The recoil ejection of WCl from the surface of (110)-oriented tungsten with 4.7 × 10¹⁴ chlorine atoms/cm² added to its bare surface (kick along the outward normal to the group WCl as a whole with ligands that it shared with its neighbours, which has 10 W-W, 1 W-Cl and 2 Cl-W bonds to the surface and whose W lies 1.83 Å below the highest atom, 0.85 nm² cell at 0 K) was studied in DFT-r2SCAN, where its mean length of its W-W bonds to the surface (before the kick) equals 2.93 Å, its length of its W-Cl bond to the surface (before the kick) equals 2.62 Å, its mean length of its Cl-W bonds to the surface (before the kick) equals 2.53 Å, its W-Cl bond length within the group (before the kick) equals 2.61 Å, its total Bader charge of the group (before the kick) equals -0.36 e and its Bader charge of the kicked W (before the kick) equals 0.23 e.